Calculated properties

Within HSE06, the (110) surface of ThS2 [Fm-3m] (11.7 Å film) is found to have a calculated bandgap energy of 2.60 eV.
Within HSE06, As substituting for O (5-fold site) in Sr2ZrO4 [Pbam] (1 in 16) is found to have a calculated largest gap near EF of 1.417 eV, a calculated E_gap (HOMO-LUMO) of 1.417 eV, a total spin moment ms of the cell of 1 μ_B and a largest on-site spin moment of 0.520 μ_B.
Neutral germanium on the silver site (GeAg) (site 1 of 2) in GaAg2GeTe4 [I-4, #82] (32 atoms/cell) was studied in PBEsol, where its electronic density of states near the Fermi level (within about 0.4 eV) equals 0.329 states/eV per atom.
The (100) surface of SrScAs [P4/nmm] (10.6 Å film) was studied in PBEsol, where its calculated bandgap energy equals 0.00 eV.